Simulation summary

When a monoclinic ZnV2O6(001)/TiO2(101) (P42/mnm) junction is calculated with r2SCAN+rVV10 with HSE06 band edges, the valence offset (film less substrate) is -1.18 eV and the conduction offset (film less substrate) is -0.97 eV.
When the Zr3In/SiGe(100) contact is calculated with r2SCAN, the interface energy is -0.19 J/m².
We ran r2SCAN+rVV10 with HSE06 band edges on a cubic Cs2SnCl6(110)/cubic InAs(110) junction and found that its valence offset (film less substrate) is -3.17 eV and its conduction offset (film less substrate) is 0.46 eV.
We ran r2SCAN+rVV10 on F-43m CuBr(110) on Fd-3m Ge(110), fit 2 and found that its work of separation is 0.94 J/m², its shortest distance across is 2.27 Å and its interface dipole is 0.44 eV.
We ran r2SCAN+rVV10 with HSE06 band edges on the In(001)/single-layer WSSe (Se side down) junction (remark: this method failed a lab check: a barrier's change between two contacts, against spectra) and found that its electron barrier is 0.822 eV and its hole barrier is 1.108 eV.
When Pb(111) in contact with baddeleyite-type ZrO2(−111) is calculated with r2SCAN+rVV10 (remark: this method failed a lab check: a work of adhesion's change between two substrates), the work of separation is 0.47 J/m², the work of adhesion (at most twice the metal's surface energy) is 0.47 J/m² and the contact angle is 90 degrees.
We ran r2SCAN with HSE06 band edges on the Hf3Si2/O-terminated diamond(110) contact (remark: this method failed its lab check) and found that its electron barrier is 3.09 eV and its hole barrier is 2.21 eV.
When Fe(110) on TiO2-ended BaTiO3(001) (cubic perovskite structure) is calculated with r2SCAN+rVV10 with HSE06 band edges, the electron barrier is 0.12 eV.
When Cu as an interstitial at the interface of Si on Si0.75Ge0.25(001) (1.66×10¹⁴ per cm²) is calculated with HSE06 (remark: the alloy is an ordered stand-in), the energy relative to the main interface site (as an interstitial, in the interior of Si0.75Ge0.25) is 0.08 eV, the energy relative to the main interface site (as an interstitial, in the interface) is 0.00 eV and the energy relative to the main interface site (as an interstitial, in the interior of Si) is 0.02 eV.
We ran r2SCAN+rVV10 with HSE06 band edges on cubic TiW(100) [bcc (100)] on top of SiO2(001) (P41212) (remark: this method failed a lab check: a barrier's change between two metals on one substrate) and found that its electron barrier is 2.99 eV and its hole barrier is 4.57 eV.
We ran r2SCAN+rVV10 on hexagonal Sc2O2S(0001)/rhombohedral Ca2Pt3O8(0001) and found that its work of separation is 0.51 J/m², its shortest distance across is 2.37 Å and its interface dipole is 0.97 eV.
We ran HSE06 with spin–orbit coupling on the InxGa1−xAs (x = 0.875)–In0.625Al0.3125Ga0.0625As0.5P0.5 heterointerface (substrate: In0.875Ga0.125As(001)) and found that its electron barrier from the first layer into the second is 0.615 eV, its hole barrier from the first layer into the second is 0.210 eV, its calculated first layer's gap is 0.341 eV and its calculated second layer's gap is 1.166 eV.
We ran r2SCAN+rVV10 on the NiAl(110)/single-layer WSSe (S side down) junction and found that its unrelaxed work of separation is 0.686 J/m², its spacing is 2.424 Å, its work function of the contact is 4.868 eV and its change of vacuum level on adding the sheet is -0.917 eV.
We ran r2SCAN+rVV10 with HSE06 band edges on a tetragonal Sr2TiO4(001)/rock-salt MgO(100) junction and found that its valence offset (film less substrate) is 0.36 eV and its conduction offset (film less substrate) is -2.80 eV.
When Pm-3m TbMg(110) on Pnma GdScO3(100) is calculated with r2SCAN+rVV10, the shortest distance across is 2.17 Å and the interface dipole is 1.19 eV.
We ran r2SCAN+rVV10 with HSE06 band edges on Au(001) in contact with GaN(10−10) and found that its electron barrier is 1.48 eV. Experimentally, Au on GaN has a Schottky barrier for electrons of 1.03 eV (n-type, chemically cleaned, air-exposed, I-V).